Calculated properties

Compound  System  Method  Remark  q (stable for all E_F in the 4H-SiC gap) [e]
a Si dangling bond (backed by three O) with added Br near the interface of SiO2 on the polar faces of 4H-SiC  4.6 Å into the amorphous SiO2 from interface 1, the Si face, (0001), of 4H-SiC against SiO2  HSE06 hybrid DFT  one site in one model; shallow levels aren't counted; a lower structure may be missing  0.00